Computed values

| Formula | System | Functional | Remark | log10(R_Cu(111)/R_SiOCH) for uptake at 250 °C | log10(R_Cu(111)/R_SiOCH) for uptake at 350 °C |
|---|---|---|---|---|---|
| clean Cu(111) vs. SiOCH modelled as methylated a-SiO2 with 2.8 Si-CH3/nm² and 1.4 OH/nm² | initial uptake of RuO4 after the inhibitor 3-hexyne (100 Pa; a full layer wherever it stays), precursor pressure of 10 Pa | transition-state theory on r2SCAN+rVV10 (no better than guessing on published processes) | this method missed its lab check on sticking probabilities; first steps on ideal surfaces, not a film's selectivity; one patch of a glass that a learned potential made; the slab may have a lower form; this approach missed its lab check on selectivity; uptake on Cu(111) may be too high; uptake on SiOCH may be too low | 11.5 | 10.2 |